With PET-MAD-S 1.6+D3(BJ) (machine-learned potential), we obtain for Sb4Se3SI4 (space group Pm) an energy of formation of -0.50 eV/atom.
With PET-OMat-S+D3(BJ) (machine-learned potential), we obtain for HfSn<sub>3</sub>S<sub>4</sub>Se<sub>4</sub> (space group Pm, No. 6) a volume of 24.1 Å³/atom.
Calculations on an atomically thin sheet of CuSnO<sub>2</sub> (space group P4mm, No. 99) (2 layers thick) with vdW-DF-cx (remark: doubtful) yield a work function of 4.70 eV.
Calculations on ordered Ga<sub>0.8</sub>Al<sub>0.2</sub>P (space group Imm2, No. 44) with DFT (PBE) yield a lattice constant a of 3.895 Å, a lattice constant b of 19.46 Å, a lattice constant c of 5.500 Å, a density of 3.671 g/cm³, a mean distance to the nearest neighbour of 2.381 Å and a mean distance from P to its 4 nearest neighbours of 2.383 Å.
Calculations on Mg substituting for Si (site 7 of 8) in Si4GeC (space group Pm) (1 in 24) with DFT (PBE) (remark: doubtful: it includes the strain energy of another functional's geometry) yield a substitution energy of -0.33 eV.
Calculations on the (100) surface of LaPd2Ge2 (space group I4/mmm) (4.4 Å film) with WC (remark: doubtful: it includes the strain energy of another functional's geometry) yield a surface energy of 1.24 J/m2.
Calculations on a neutral Cr-on-Nb antisite (site 2 of 2) in CrNb3S6 (space group P6322) (40-atom cell) with DFT (r2SCAN) yield a density of states within about 0.4 eV of the Fermi level of 0.181 states/eV per atom, a spin polarisation near the Fermi level of 79.07 %, a net spin moment of the cell of 13.06 μB and a largest spin moment on one atom of 2.778 μB.
Calculations on the (010) ordered Sn<sub>0.5</sub>Ge<sub>0.5</sub>O<sub>2</sub> surface (space group P2<sub>1</sub>/c, No. 14) (film thickness 7.0 Å) with PW91 (remark: doubtful: it includes the strain energy of another functional's geometry) yield a surface energy of 0.90 J/m2.
Calculations on fluorite-type Al2Cu (space group Fm-3m) with DFT (PBEsol) yield a density of states within about 0.4 eV of the Fermi level of 0.298 states/eV per atom.
With MACE-MPA-0 (machine-learned potential), we obtain for Ag<sub>2</sub>Ni<sub>2</sub>Cd<sub>3</sub>Sn<sub>3</sub> (space group Pm, No. 6) an energy of formation of -0.03 eV/atom.
With DFT (PBE), we obtain for TiSnSiO<sub>6</sub> (space group P1, No. 1) (remark: doubtful) a hole mass (harmonic mean over directions) of 3.754 m_e.
With DFT (PBE), we obtain for a neutral N vacancy (next to 2 Al, 2 In and 2 Sc) in Sc2InAl2N5 (space group Cm) (30-atom cell) a mean outward shift of the defect site's first shell of neighbours of 0.034 Å and a largest shift of a host atom of 0.210 Å.
With vdW-DF-cx, we obtain for a neutral Al-on-Sc antisite in ScGa2AlO6 (space group R3) (40-atom cell, from the pure elements) (remark: doubtful: it includes the strain energy of another functional's geometry) a defect formation energy of 1.75 eV.
With DFT (PBE), we obtain for a sulfur-on-nitrogen substitution (next to 4 Ge) in ordered Sn<sub>0.5</sub>Ge<sub>2.5</sub>N<sub>4</sub> (space group R-3m, No. 166) (on 1 of 16 sublattice sites) a lattice constant a of 6.039 Å, a lattice constant c of 15.19 Å, a mean distance from the doped site to its 4 nearest neighbours of 2.347 Å and a change in volume per atom of 5.415 %.
With DFT (r2SCAN), we obtain for TaNb<sub>3</sub>PN<sub>3</sub> (space group Pm, No. 6) a density of 9.129 g/cm³, a mean distance to the nearest neighbour of 2.277 Å, a lattice constant a of 5.299 Å, a lattice constant b of 3.051 Å, a lattice constant c of 5.992 Å and a β of the conventional cell of 90.06 °.
With DFT (PBEsol), we obtain for InAl<sub>2</sub>N<sub>3</sub> (space group Cm, No. 8) a volume of 12.0 Å³/atom.
With DFT (r2SCAN), we obtain for a neutral Hf-on-Ti antisite in HfTiS4 (space group Pc) (24-atom cell) a calculated widest gap near the Fermi level of 0.852 eV and a calculated gap between filled and empty levels of 0.852 eV.
With hybrid DFT (HSE06), we obtain for a scandium-on-lanthanum substitution in KLaHf<sub>2</sub>O<sub>6</sub> (space group I-42m, No. 121) (on 1 of 4 sublattice sites) a calculated widest gap near the Fermi level of 5.485 eV and a calculated gap between filled and empty levels of 5.485 eV.
With DFT (PBEsol), we obtain for an oxygen-on-nitrogen substitution in CrN (space group I4/mmm, No. 139) (on 1 of 16 sublattice sites) a substitution energy of -1.74 eV.
With PBE+D3, we obtain for NaLiZn<sub>3</sub>Te<sub>4</sub> (space group P-43m, No. 215) (remark: doubtful: it includes the strain energy of another functional's geometry) an energy of mixing from Na2Zn3Te4 and Li2Zn3Te4 in the P-43m structure of 4.150 meV/atom.
Calculations on a neutral tantalum antisite on the tungsten site in TaWS<sub>2</sub>Se<sub>2</sub> (space group P3m1, No. 156) (24-atom supercell, referenced to the pure elements) with SevenNet-l3i5 (machine-learned potential) (remark: doubtful: it includes the strain energy of another functional's geometry) yield a defect formation energy of -0.57 eV.
With r2SCAN+rVV10, we obtain for a neutral missing selenium atom (next to 2 Sn and 1 Zr) in ZrSnS<sub>2</sub>Se<sub>2</sub> (space group Pm, No. 6) (24-site supercell) a density of states within about 0.4 eV of the Fermi level of 0.129 states/eV per atom.
With DFT (PBEsol), we obtain for a thin film exposing the (10-10) face of CrGeTe<sub>2</sub> (≈11-Å-thick layer with the outermost Te substituted by S, indices in the ordered crystal's lattice basis) a work function of 4.65 eV.
With DFT (PBE), we obtain for the (100) CoFe surface (space group Cmmm, No. 65) (film thickness 8.3 Å) a work function of 3.42 eV.
With LAK, we obtain for a neutral tantalum antisite on the titanium site (site 2 of 3) in TaTi<sub>3</sub>Si<sub>4</sub> (space group Pmmm, No. 47) (32-site supercell) a density of states within about 0.4 eV of the Fermi level of 0.507 states/eV per atom.
With DFT (PBE), we obtain for the (110) surface of Ru2FeSi (space group Fm-3m) (4.2 Å film) a work function of 4.76 eV.
Calculations on the (110) LiBO<sub>2</sub> surface (space group I-42d, No. 122) (film thickness 6.0 Å) with PW91 yield an ionization energy of 6.48 eV.
Calculations on the (0001) Pt<sub>2</sub>Ga<sub>3</sub> surface (space group P-3m1, No. 164) (film thickness 15.8 Å) with DFT (r2SCAN) yield a work function of 4.50 eV.
With LAK, we obtain for YGa<sub>2</sub>AlN<sub>4</sub> (space group P2/m, No. 10) a calculated band gap of 1.68 eV.
With SevenNet-l3i5+D3(BJ) (machine-learned potential), we obtain for In<sub>2</sub>Ga<sub>2</sub>STe<sub>3</sub> (space group P3m1, No. 156) an energy of formation of -0.37 eV/atom.
Calculations on a neutral Zr vacancy in HfZrN2 (space group P4/mmm) (32-atom cell) with DFT (PBE) yield a mean outward shift of the defect site's first shell of neighbours of 0.042 Å and a largest shift of a host atom of 0.057 Å.
Calculations on an antimony-on-germanium substitution (site 1 of 2) in HfSnGe<sub>2</sub>O<sub>8</sub> (space group I-4, No. 82) (on 1 of 8 sublattice sites) with DFT (r2SCAN) (remark: doubtful: it includes the strain energy of another functional's geometry) yield a substitution energy of 2.04 eV.